Computed values

r²SCAN+rVV10 gives ZnBe2Te3 [I-4m2] a compression modulus of 58 GPa.
r²SCAN+rVV10 gives Au2PbP2 [Cmcm] a compression modulus of 98 GPa.